Calculated properties

compound	system	functional	largest Cl-Nb-O angle [degrees]
gaseous NbCl4(OSiMe3)⁻	doublet, anion of: tetrachloro(trimethylsiloxo)niobium	ωB97X-D3(BJ)	120